DFT results

* amorphous Al₂O₃ with 7.2 F/nm², reaction Al(NMe2)3* → Al vacancy + Al(NMe2)3(g) at a top Al atom (originally bonded to 2 O and 2 F), simulation cell with a 1.11 nm² cross-section parallel to the surface: rev-vdW-DF2//r²SCAN+rVV10 (remark: not checked against measurements; a state may be metastable; one patch of a glass that a learned potential made; the surface is metastable, as it has a lower form) ΔE_des of the etch product 2.70 eV
* (112̄0) facet of α-AlF₃, reaction Al(NH3)* + 3 F* → Al vacancy + AlF3(NH3)(g) at a top Al atom (originally bonded to 5 F), simulation cell with a 1.39 nm² cross-section parallel to the surface: rev-vdW-DF2//r²SCAN+rVV10 (remark: not checked against measurements) ΔE_des of the etch product 3.86 eV
* amorphous HfO₂ with 6.7 F/nm², reaction HfBr* + 3 F* → Hf vacancy + HfF3Br(g) at a top Hf atom (originally bonded to 5 F and 1 O), simulation cell with a 1.19 nm² cross-section parallel to the surface: HSE06-D3(BJ)//r²SCAN+rVV10 (remark: not checked against measurements; one patch of a glass that a learned potential made; the surface is metastable, as it has a lower form) ΔE_des of the etch product 4.15 eV